Simulation summary

At the r²SCAN level, Ca2MgPt2Ga3 in No. 8 shows a distance between the nearest platinum and gallium atoms of 2.58 angstrom, a distance between the nearest magnesium and platinum atoms of 2.66 angstrom and a distance between the nearest calcium and platinum atoms of 2.86 angstrom.